Calculated properties

Task: estimate the hybrid DFT (HSE06) result for the Zr_Ta defect in TaBiSn2O6 (R3, #146) (substituted fraction x = 1/4).
Answer: calculated maximum gap around the Fermi energy 2.695 eV and calculated energy gap between occupied and unoccupied states 0.000 eV

Task: estimate the DFT (r2SCAN) result for FeSc2Si2 (C2/m, #12).
Answer: a-axis length 9.840 Å, b 3.972 Å and length of lattice vector c 9.390 Å

Q: What does PET-OMat-S+D3(BJ) (machine-learned potential) give for SrRbSb (P4/nmm, #129)?
A: The B0 is 17 GPa.

Q: What does DFT (r2SCAN) give for Ni3Si4 (R-3m, #166)?
A: The electronic DOS in a window of about ±0.2 eV centered on the Fermi energy is 0.299 states/eV per atom.

Task: estimate the DFT (r2SCAN) result for the (010) surface of ordered AlP0.5Sb0.5 (Pmc21, #26) (film thickness 14.2 Å).
Answer: surface formation energy 0.65 J/m2

Task: estimate the PET-OMAD-S (machine-learned potential) result for a neutral H interstitial in WAl3 (C2/m) (32-atom cell, W-rich).
Answer: formation enthalpy 0.15 eV

Q: What does SG4 give for the (100) surface of Cu3Ir (P4/nmm, #129) (film thickness 5.4 Å)?
A: The electron work function is 4.64 eV.

Task: estimate the DFT-LDA result for the (100) surface of magnesium sulfate (I-4, #82) (film thickness 5.2 Å).
Answer: ionization potential 8.24 eV

Task: estimate the EAM (force field) result for Pd2Co8Fe3 (C2/m, #12).
Answer: V/N 11.9 Å^3/atom

Q: What does SG4 give for the (11-20) surface of MoWTa2C4 (P3m1, #156) (film thickness 7.4 Å)?
A: The electronic DOS in a window of about ±0.2 eV centered on the Fermi energy is 0.557 states/eV per atom.

Q: What does DFT-LDA give for an isolated sheet of SrH2S2 (P-3m1, #164) (1L)?
A: The directionally averaged hole effective mass (harmonic mean) is 0.800 m_e.

Q: What does hybrid DFT (HSE06) give for Mo6TaNb2 (C2/m, #12)?
A: The electronic DOS in a window of about ±0.4 eV centered on the Fermi energy is 0.429 states/eV per atom.

Q: What does r²SCAN+SOC give for W substituting for Mo (next to 1 Mo and 7 Ta) in Ta4Mo3 (R3m) (1 in 12) (remark: doubtful: it includes the strain energy of another functional's geometry)?
A: The substitutional energy is 0.19 eV.

Task: estimate the DFT (r2SCAN) result for Al2CuLiSe4 (I-42m, #121).
Answer: B0 56 GPa

Task: estimate the OFR2 result for a neutral S vacancy (site 5 of 5) in TiSn3S5Se3 (P1) (24-atom cell).
Answer: electronic DOS in a window of about ±0.4 eV centered on the Fermi energy 0.142 states/eV per atom

Task: estimate the hybrid DFT (HSE06) result for the (0001) surface of Bi8AuNi3 (R-3, #148) (film thickness 11.2 Å) (remark: doubtful: it includes the strain energy of another functional's geometry).
Answer: surface formation energy 0.79 J/m2

Q: What does DFT (r2SCAN) give for the Va_Cu (q = 0) defect in AlCuSc2 (P4/mmm, #123) (32 atoms per supercell)?
A: The electronic DOS in a window of about ±0.4 eV centered on the Fermi energy is 0.682 states/eV per atom.

Q: What does HISS+SOC give for the (010) surface of HgAg2GeS3Se (Cm, #8) (film thickness 15.9 Å)?
A: The ionization potential is 7.00 eV.

Task: estimate the optPBE-vdW result for the Ge_In defect in Ga4InCu3Ca2 (P-4m2, #115) (substituted fraction x = 1/4) (remark: doubtful: it includes the strain energy of another functional's geometry).
Answer: substitutional energy -0.20 eV

Task: estimate the HSEsol result for the (10-10) surface of HfGa2CdO6 (P-3m1, #164) (film thickness 11.9 Å).
Answer: CBM depth below vacuum 3.86 eV

Q: What does hybrid DFT (HSE06) give for NiCo3Mn4 (P4/mmm, #123)?
A: The electronic DOS in a window of about ±0.2 eV centered on the Fermi energy is 0.487 states/eV per atom, the spin polarization near the Fermi level is -65.09 % and the maximum site-projected spin moment is 3.707 μB.

Task: estimate the DFT (r2SCAN) result for the (100) surface of InPtMg (I4mm, #107) (film thickness 8.7 Å).
Answer: surface formation energy 1.22 J/m2

Q: What does optPBE-vdW give for Bi substituting for Ti (14-fold site) in Ti2Ni (Fd-3m) (1 in 16)?
A: The electronic DOS in a window of about ±0.4 eV centered on the Fermi energy is 1.418 states/eV per atom.

Q: What does SCAN+rVV10 give for the Pt_Mo defect in WC-type molybdenum monocarbide (substituted fraction x = 1/18)?
A: The electronic DOS in a window of about ±0.4 eV centered on the Fermi energy is 0.247 states/eV per atom.

Q: What does r²SCAN+rVV10 give for the Sn_Ta defect in monoclinic lanthanum tantalate (Sn doping level: 12.5%)?
A: The total magnetization of the cell is 1 μB and the maximum site-projected spin moment is 0.475 μB.

Q: What does hybrid DFT (HSE06) give for the Nb_i (q = 0) defect in InNbHfC (P-3m1, #164) (supercell size: 32 atoms, reference: pure elements) (remark: doubtful: it includes the strain energy of another functional's geometry)?
A: The formation enthalpy is 5.41 eV.

Q: What does HISS give for the (111) surface of PtK2 (Fm-3m, #225) (film thickness 8.6 Å)?
A: The ionization potential is 3.54 eV.

Q: What does SCAN give for Sn15ScRh8 (Imm2, #44)?
A: The electronic DOS in a window of about ±0.4 eV centered on the Fermi energy is 0.364 states/eV per atom.

Task: estimate the optB88-vdW result for Hf2TaSe4Te2 (P3m1).
Answer: electronic DOS in a window of about ±0.4 eV centered on the Fermi energy 0.340 states/eV per atom

Task: estimate the DFT (r2SCAN) result for a neutral W vacancy (next to 5 V and 9 W) in V3W5 (P4/mmm) (32-atom cell).
Answer: average outward displacement of the defect's nearest neighbors -0.024 Å and maximum atomic displacement in the host lattice 0.051 Å

Q: What does r²SCAN+SOC give for the (100) surface of YCu4Zn2 (I4/mmm) (6.4 Å film) (remark: doubtful: it includes the strain energy of another functional's geometry)?
A: The surface formation energy is 1.54 J/m2.

Task: estimate the DFT (r2SCAN) result for the Al_In defect (12-fold site) in In5AuLa (P4/mmm, #123) (substituted fraction x = 1/20).
Answer: electronic DOS in a window of about ±0.4 eV centered on the Fermi energy 0.414 states/eV per atom